formula  symmetry  system  theory  remark  result
Ag2CdSnTe2Se2  C2  (100) surface  r²SCAN+rVV10  may be polar  specific surface energy 0.69 J m-2
Cr-Ni compound Cr3Ni  Cmmm  -  r2SCAN meta-GGA  -  shear modulus 85 GPa; E-modulus 208 GPa
InAsS4  I-4  -  evGW0  -  calculated Eg 3.66 eV
orthorhombic LaScO3  Pnma  -  r2SCAN meta-GGA  -  hydrogenic donor ionization energy ED 39.57 meV; effective Bohr radius of a hydrogenic donor 6.0 Å; static permittivity εs in the screened Coulomb potential of a point charge 30.0
Ni3GaSn2  P6/mmm  -  RPBE  −0.58 eV on another face  RPBE adsorption energy of H -0.046 eV
Sr-Mg compound Sr6Mg23  Fm-3m  -  r2SCAN meta-GGA  -  calculated Eg 0.00 eV
HgHf15C8N8(01-1)  P1  -  r2SCAN meta-GGA  -  specific surface energy 2.06 J m-2
Mn-Ag-Au compound MnAg20Au15  Pmm2  dilute solid solution of manganese  r2SCAN meta-GGA  with the Mn on Ag  dopant heat of solution ΔH_sol -0.32 eV; dopant solution energy at the solubility limit 0.35 eV; impurity relaxation volume Ω_rel -1.3 Å3; binding energy E_bind between a dopant atom and a vacancy 0.05 eV